* OH- and NH-terminated β-Si3N4(0001) (6.0 OH/nm², 6.0 NH/nm²), reaction O-H* + Ru(EtCp)2 → O-Ru(EtCp)* + EtCpH (Ru(EtCp)2 = bis(ethylcyclopentadienyl)ruthenium), 1.50 nm² cell: r2SCAN+rVV10 (remark: this method missed its lab check on barriers; the slab has a lower form) barrier height measured from the adsorbed state 1.76 eV, energy of the transition state with respect to the separated reactants 0.86 eV
* niobium subnitride (Nb2N) [P-31m], molybdenum hopping between interstitial positions: RPBE on r2SCAN geometries (remark: not checked against measurements; a lower, disordered structure isn't counted) in-plane migration barrier, (001) plane 1.24 eV, migration energy for three-dimensional diffusion 1.37 eV, transition-state solution energy of Mo, highest saddle, vs. elemental bulk Mo 7.71 eV
* dissociation of adsorbed CHCHCHCHC into adsorbed CCHCHCHC and H on Ir(111): harmonic transition-state theory on optB88-vdW//rev-vdW-DF2 (remark: the same calculation in rev-vdW-DF2 missed its lab check on barriers) base-10 logarithm of the forward reaction rate constant in s⁻¹ at 200 °C 8.8, base-10 logarithm of the forward reaction rate constant in s⁻¹ at 300 °C 9.7, base-10 logarithm of the forward reaction rate constant in s⁻¹ at 400 °C 10.3, log10 of the reverse rate coefficient in s⁻¹ per surface site at 300 °C, for unit coverages of the reacting species 5.7
* HfO2 with the monoclinic P21/c structure, Mg acceptors on 3.12% of the cation sublattice, O-site vacancies (1.56%) providing charge compensation, clamped to the polar phase's (111) plane at +3% biaxial strain, in its own lowest orientation, one quasi-random Hf31MgO63 cell: r2SCAN+rVV10 average effective coordination number of Mg 5.8, d_mean(Mg), bond length 2.122 angstrom, average effective coordination number of Hf 6.6, d_mean(Hf), bond length 2.126 angstrom, average effective coordination number of O 3.4, d_mean(O), bond length 2.124 angstrom
* Pd2B [Pnnm]: r²SCAN (remark: not checked against measurements) (ħω_p,a)² 35.6 eV², ħ²ω_p² (Drude, E ∥ b) 49.5 eV², c-axis Drude plasma energy squared 17.0 eV²
* Mo(321) surface under thermal ALD of Mo with Mo(CO)6, O2 and H2 supplied in turn, doses: 10 Pa for 2 s then 100 Pa for 10 s then 100 Pa for 10 s, with 5 s purges: a mean-field microkinetic model on rev-vdW-DF2 (worse than guessing on published processes) (remark: this model missed its lab check; every site acts as a step edge in the model; the model has no sink for the precursor's carbon, so any that stays limits growth; saturation is unsure, as dense layers rebuild the surface; unlimited, CVD-like growth from an endless supply of gas, with solid MoO2 favoured) net GPC (Mo, 200 °C) 420 atoms/nm²
* amorphous 1:3:2 indium-gallium-zinc oxide, O atom (of a hydroxyl; neighbours Ga at 1.96 Å (which has 4 O), Zn at 1.99 Å (4 O), Zn at 2.14 Å (4 O); H at 1.017 Å; 1.02 Å from the defect) at interstitial H (charge -1; as a hydroxyl; nearest metals Ga at 2.4 Å, Zn at 2.5 Å, Zn at 2.5 Å, Zn at 2.7 Å and Ga at 2.7 Å): r2SCAN ΔSCF (remark: a learned potential made the glass; metals trap two of the electrons, and in HSE06 such forms are almost never as stable as charge +1; includes a lasting rearrangement of the glass; without the cell's charged background, about 0.2 eV higher per unit of positive charge) O 1s binding energy relative to the average for oxygen in the defect-free film 1.62 eV
* an isolated pair of neutral Ti and La atoms, lowest electronic state found, spin-unrestricted: scalar-relativistic r2SCAN ⟨S²⟩ value at R = 2.2 Å 4.01
* alpha-Al2O3 [R-3c], Ge on Al's site, charge 0, spin 1/2, about C3 symmetry, nucleus: Al with 6 O at 1.86 to 1.97 Å, 2.75 Å from the atom with the most spin: PBEsol on HSE06 geometries (remark: this charge is never the stable one) ²⁷Al C_Q 2.24 MHz, N↑ − N↓ in the atom's Voronoi cell -0.001 electrons
* gas-phase reaction La(NCO)3 → La(NCO)2 + NCO: CCSD(T)//PBE0-D3(BJ) (remark: not checked against measurements) bond-breaking enthalpy at 298 K 502.6 kJ mol⁻¹
* amorphous In-Ga-Zn oxide (In:Ga:Zn = 4:1:1), In atom (bonded to 6 O; 2.84 Å from the defect) at interstitial H (charge -1; as a hydroxyl; nearest metals Zn at 2.5 Å, In at 2.8 Å, In at 2.8 Å, Ga at 3.0 Å and Ga at 3.1 Å): LAK on r2SCAN geometries (remark: such values missed their lab check, which had only other elements; a learned potential made the glass; it may ionize in a larger cell; metals trap two of the electrons, and in HSE06 such forms are almost never as stable as charge +1) ¹¹⁵In quadrupolar coupling constant C_Q 275 MHz
* B2 ScCu: r2SCAN + SOC (remark: not checked against measurements) A_FS (sum of spin-up and spin-down) 32.7 Å⁻², ⟨v_F⟩ 5.86 ×10⁵ m/s, density of states at the Fermi level 0.618 states/(eV atom)
* amorphous 2:1:2 indium-gallium-zinc oxide, Ga atom (bonded to 4 O; 2.59 Å from the defect) at interstitial H (charge -1; as a hydroxyl; nearest metals Zn at 2.5 Å, In at 2.6 Å, Ga at 2.6 Å, Zn at 2.6 Å and Zn at 2.7 Å): r²SCAN (remark: such values missed their lab check; a learned potential made the glass; it may ionize in a larger cell; metals trap two of the electrons, and in HSE06 such forms are almost never as stable as charge +1; the sign means little, as η is near 1) ⁷¹Ga QCC (C_Q) -14.4 MHz, electric field gradient asymmetry parameter 0.99
* breaking of the Ge-O bond in a cluster model of GeO2, GeCl(OH)2-OGeH3, on reaction with H3PO4 in the aqueous phase, 3 further explicit waters, etchant at 1 mol/L, associative path: PBE0-D3(BJ)/SMD//B3LYP-D4 (remark: this method missed its lab check; the change with temperature is unreliable; rough, as its top isn't a saddle) log10 of the pseudo-first-order Eyring rate constant per bond in s⁻¹ at 80 °C and 1 mol/L etchant 6.5, log10 of the pseudo-first-order Eyring rate constant per bond in s⁻¹ at 160 °C and 1 mol/L etchant 5.5
* gaseous Nb(CH3)3Cl2, 10 Pa in 100 Pa of N2: unimolecular rate theory on ωB97M(2)//PBE0-D3(BJ) (remark: the same calculation in ωB97M-V missed its lab check on main-group rates; faster routes may be missing) log10 of the upper-bound overall first-order rate of one-step unimolecular decomposition in s⁻¹ at 100 °C -6.8, log10 of the upper-bound overall first-order rate of one-step unimolecular decomposition in s⁻¹ at 200 °C -2.3, log10 of the upper-bound overall first-order rate of one-step unimolecular decomposition in s⁻¹ at 300 °C 1.2, log10 of the upper-bound overall first-order rate of one-step unimolecular decomposition in s⁻¹ at 400 °C 3.6, lower-limit temperature for total one-step unimolecular decomposition at 0.01 s⁻¹ 205 °C
* gaseous Zn(SiMe3), name: (trimethylsilyl)zinc: binary-encounter-Bethe (BEB) theory on Hartree-Fock orbitals with an ωB97M-V threshold (remark: not checked against measurements) Maxwellian electron-impact ionization rate coefficient at T_e = 2 eV 1.6e-15 m³/s, Maxwellian electron-impact ionization rate coefficient at T_e = 3 eV 7.2e-15 m³/s, Maxwellian electron-impact ionization rate coefficient at T_e = 5 eV 3.2e-14 m³/s, Maxwellian electron-impact ionization rate coefficient at T_e = 10 eV 1.3e-13 m³/s
* gas-phase ion-pair formation e⁻ + SiF2(OMe) → SiF(OMe)⁺ + F⁻ + e⁻: PBE0-D3(BJ)//ωB97X-D3(BJ) (remark: not checked against measurements) thermochemical threshold E_th(0 K) 10.65 eV
* interstitial F in amorphous In-Ga-O with an In/Ga atomic ratio of 1/2, at a site where it rests at charge -1 as a fluoride ion, with F bonded to Ga at 2.01 Å, In at 2.21 Å, In at 2.30 Å, Fermi level at the conduction band minimum, against ½F2: DD-PBE0 (remark: a learned potential made the glass; not checked against measurements; one site in one model; includes a lasting rearrangement of the glass) formation energy at charge -1 -3.87 eV
* HF-aided reaction of liquid water with Si(SiH3)3-Cl (a cluster model of silicon after a halogen etch) that breaks the Si-Cl bond, 3 further explicit waters, etchant at 1 mol/L, associative path: ωB97M-V/SMD//B3LYP-D4 (remark: this method missed its lab check; the change with temperature is unreliable; the vibrations don't confirm a saddle) Gibbs energy of activation at 80 °C taken as the largest increase from the reactants or any preceding minimum 44.5 kJ mol⁻¹, log10 of the pseudo-first-order Eyring rate constant per bond in s⁻¹ at 80 °C and 1 mol/L etchant 6.3
* gaseous ClF, name: chlorine monofluoride: ωB97X-D3(BJ) Cl–F interatomic distance 1.623 angstrom
* bare (110) face of RuAl, C atom (in C6H18N3Sn; bonded to 3 H and N; C-N 1.47 Å) of reacted Sn(NMe2)4 (split into C6H18N3Sn (on Al and Ru) and C2H6N (on Al and Ru)), coverage 1.00 per nm²: r2SCAN on r2SCAN+rVV10 geometries (remark: other products may be lower) ground-state Bader charge of C 0.26 e, C Bader charge (core-hole state, incl. hole charge) -0.83 e, screening electrons gained by the adsorbate with the core hole (Bader count, which overstates charge transfer) 0.56
* gaseous Sb(NMe2)2, name: bis(dimethylamido)antimony: ωB97X-D3(BJ) Hirshfeld charge on Sb 0.26 e, Hirshfeld charge on each NMe2 ligand -0.13 e, Hirshfeld spin density on Sb 0.76, spin population per NMe2 group (Hirshfeld) 0.12
* Cu vacancy on Al-terminated D513 Cu2Al3(0001), ideal cut: r2SCAN + transition-state theory with r2SCAN vibrations (remark: this method missed its lab check on pure metals' adatoms; its lowest form is Al vacancy plus Al on Cu's site; a lower path may exist; another, rearranged cut of this plane is lower; this ideal face wouldn't be stable in equilibrium) lg D_defect (D in cm²/s, 300 °C) -15.1, log10 of the surface diffusion coefficient for mass transport times layer thickness, δD_s in cm³/s, at 100 °C for the stoichiometric crystal -44.5, log10 of the surface diffusion coefficient for mass transport times layer thickness, δD_s in cm³/s, at 300 °C for the stoichiometric crystal -31.4, log10 of the surface diffusion coefficient for mass transport times layer thickness, δD_s in cm³/s, at 400 °C for the stoichiometric crystal -27.8
* gas-phase ligand-exchange reaction HfI4 + Al(CH3)3 → Hf(CH3)I3 + Al(CH3)2I: PBE0-D3(BJ)//ωB97X-D3(BJ) (remark: not checked against measurements) 298 K reaction enthalpy 12.9 kJ mol⁻¹
* bulk solid Fe2(CO)6(S2), molecular crystal, space group P-1, 2 formula units per primitive cell: r2SCAN+rVV10//rev-vdW-DF2 (remark: the same calculation in rev-vdW-DF2 missed its lab check on differences between like compounds) ΔE_sub (static, no vibrations) 97.5 kJ mol⁻¹, molar enthalpy of sublimation at T = 298 K 92.8 kJ mol⁻¹
* Cu2O(100) slab with 5.6 bridge-bonded OH per nm² (native Cu oxide model), reaction Hf(NMe2)4 → Hf(NMe2)3* + NMe2* (Hf(NMe2)4 = tetrakis(dimethylamido)hafnium) at a full inhibitor layer of bis(dimethylamino)dimethylsilane (bound by SiMe2(NMe2)2 + H* → SiC4H12N* + C2H7N; 1.4 per nm²), 1.43 nm² cell, gas at 10 Pa: transition-state theory on optB88-vdW//r2SCAN+rVV10 (remark: not checked against measurements; from a constrained structure, not a true saddle; in the adsorbed product the ligand only bridges to the surface; the product can fall back, so it assumes a further step that takes 1 s; with estimated vibrations) log10(r_net / s⁻¹) per site at 150 °C, competing reactions neglected -27.3, log10(r_net / s⁻¹) per site at 250 °C, competing reactions neglected -25.6, log10(r_net / s⁻¹) per site at 350 °C, competing reactions neglected -24.5
* amorphous InGaZnO4, O atom (of a hydroxyl; neighbours Ga at 2.02 Å (which has 5 O), In at 2.28 Å (6 O), In at 2.33 Å (5 O); H at 0.983 Å; 0.98 Å from the defect) at interstitial H (charge +1; as a hydroxyl; nearest metals In at 2.5 Å, In at 2.7 Å, In at 2.7 Å, Ga at 2.7 Å and Ga at 2.8 Å): LAK ΔSCF on r2SCAN geometries (remark: a learned potential made the glass; without the cell's charged background, about 0.2 eV higher per unit of positive charge) O 1s binding energy relative to the average for oxygen in the defect-free film 1.72 eV
* a free-standing (11-20) film of 10 cation layers cut from wurtzite (P63mc) ZnO, with 1 × (O added as a peroxide) on each face per 29 Å² cell: r2SCAN+rVV10 (remark: not checked against measurements) surface energy σ (mean of both faces, relative to the crystal and free O2 at 0 K) 1.83 J/m2, E − E(bulk P63mc wurtzite + free O2) at 0 K 332.7 meV per cation, ΔE_rxn for bare film + O2 → surface peroxide, per O added (negative if exothermic) 0.876 eV, magnitude of the vacuum-level offset between the two faces 0.00 eV, ionisation energy minus that of the adsorbate-free film (taken from the bulk valence band edge, mean of both sides) 0.43 eV
* Si-centred dangling bond with O₂Si back-bonds near the interface of SiO2 grown on Si(111), 1.4 Å into the amorphous SiO2 from interface 1, total charge +1, reaction: Si-H + H on an anion → bare Si + H2: HSE (remark: one path at one site in one model; this method missed its lab check) energy at the top of the reaction barrier, taking an isolated uncharged dangling bond plus free H2 plus a hole at the silicon valence-band top as zero -0.18 eV, E_final − [E(isolated DB⁰) + E(H2, gas) + E(h⁺ at Si VBM)] -0.73 eV
* gas-phase electron-impact dissociative ionization e + HfF2(NH2) → HfF2⁺ + NH2 + 2e: ωB97M-V//ωB97X-D3(BJ) (remark: not checked against measurements) thermochemical threshold E_th(0 K) 12.09 eV
* C2H4* → CH2CH* + H* on Rh(111) precovered with 4.0 C/nm², 1.01 nm² cell: harmonic transition-state theory on RPBE//rev-vdW-DF2 (remark: any barrier to entering the layer is left out) log10 of the reactive sticking probability at 300 °C, assuming no blocking by the layer -6.9
* isolated neutral Co–W atom pair, lowest electronic state found, spin-unrestricted: scalar-relativistic ωB97M-V (remark: unlike r2SCAN's) net number of unpaired spins at a separation of 0.45 Å 1, net number of unpaired spins at a separation of 0.7 Å 3